Simulation summary

monoclinic Ca₂AlRuO₆ [C2/m, #12] was studied in r2SCAN, where its volume equals 10.7 Å³/atom.

cubic AuCr₂S₄ [Fd3̄m, #227] was studied in r2SCAN, where its volume equals 18.4 Å³/atom.

tetragonal La₅Zn₄Sn [P4/mmm, #123] was studied in r2SCAN, where its volume equals 27.3 Å³/atom.

Within r2SCAN+rVV10, monoclinic Cs₃AcPu₂S₆ [C2/m, #12] is found to have a volume of 31.7 Å³/atom.